Simulation summary

* intermediate species in the vapor-phase ligand exchange of RhH2F4 with AlH3 producing RhH3F3 and AlH2F, quartet, whose only reacting bonds are the old Rh-F and the new Al-F: ωB97X-D3(BJ) Rh-F internuclear distance for the bond broken in going from reactants to products 2.07 Å, MBO of the Rh–F bond that breaks in the reaction 0.34, Al-H internuclear distance for the bond broken in going from reactants to products 3.25 Å, MBO of the Al–H bond that breaks in the reaction 0.04, d(Rh–H) for the bond formed by the reaction 4.99 Å, Mayer bond order (MBO) of the Rh–H bond created during the reaction 0.00
* saddle point for the gas-phase RhF6 + CH3OH → Rh(CH3O)F5 + HF protonolysis reaction, multiplicity 4: ωB97X-D3(BJ) (remark: a structure keeps a stray imaginary mode) d(Rh–F) of the breaking bond 2.38 Å, Mayer bond order of the breaking Rh–F bond 0.28, d(H–O) of the breaking bond 3.43 Å, Mayer bond order of the breaking H–O bond 0.00, Rh···O separation in the nascent bond 2.90 Å, Mayer bond order of the incipient Rh···O bond 0.12